Calculated properties

Task: estimate the r2SCAN result for an In_W center in tetragonal tungsten trioxide [P4/ncc, No. 130] (25% In doping) (remark: doubtful: the cells may differ in a second way, such as a distortion that only some of them made, so their differences needn't come from the stated change).
Answer: average nearest-neighbor distance at the 5-coordinate dopant site 2.145 Å and per-atom volume change ΔV/V_0 -3.534 %